HSE06 gives Ge on In's site next to Zn on In's site in bixbyite In2O3 in Ia-3 (charge +1, spin 1/2, on the In site with 6 O at a mean 2.18 Å and the In site with 6 O at a mean 2.19 Å, about C1 symmetry, nucleus: In with 6 O at 2.11 to 2.27 Å, 2.27 Å from the atom with the most spin) (remark: a lower, rearranged state exists; the isotropic part lacks core polarization) an A_iso(¹¹⁵In) of -84.3 MHz and an anisotropic ¹¹⁵In hyperfine interaction constant b (A∥ = a + 2b) of -1.48 MHz.